Calculated properties

Calculations on the Σ3 (111) symmetric tilt grain boundary about the [11̄0] axis in CsCl-type NiAl, with S substituting for Al (with 1.76 solute atoms per square nanometre) with PBEsol (remark: not checked against measurements) yield a minimum E_seg with respect to an equivalent bulk NiAl site (negative if bound) of -0.80 eV.